Computed values

Task: estimate the r²SCAN result for In₈IrGd₂ (space group P4/mmm).
Answer: bulk modulus 72 GPa

Task: estimate the r2SCANh result for Be3B14 (space group P1).
Answer: net moment 0.00 μB/atom